Computed values

Formula; Symmetry; Theory; Result
Ti3V2Sb(PO4)6; R3; r²SCAN+U; μ_0M_s 0.13 T
Cs2Pd4U6S17; P4/mnc; r2SCAN; μ_0M_s 0.20 T
monoclinic Na2NpPuCl8; P2/m, no. 10; r²SCAN+U; μ_0M_s 0.033 T
orthorhombic Fe3P6O20; C2221, no. 20; r²SCAN+U; μ_0M_s 0.17 T
monoclinic Eu2(CN2)Br2; C2/m, no. 12; r2SCAN; μ_0M_s 1.04 T
rhombohedral SrLa2Pt; R3m, no. 160; r2SCAN; μ_0M_s 0.023 T
orthorhombic Zr2Bi; Cmcm, no. 63; r2SCAN; "μ_0M_s 0.087 T; spin polarization P at the Fermi energy -5 %"
orthorhombic Eu5(BO3)3Cl; C2221, no. 20; r2SCAN; μ_0M_s 1.57 T
SrLa2Co3O9; P-1; r²SCAN+U; "μ_0M_s 0.35 T; spin polarization P at the Fermi energy 100 %"
triclinic Mg2InWO6; P1, no. 1; r²SCAN+U; μ_0M_s 0.10 T
monoclinic YScMn2Si2C; Cm, no. 8; r2SCAN; "μ_0M_s 0.007 T; spin polarization P at the Fermi energy 5 %"
rhombohedral CsK2PuCl6; R3, no. 146; r²SCAN+rVV10; μ_0M_s 0.16 T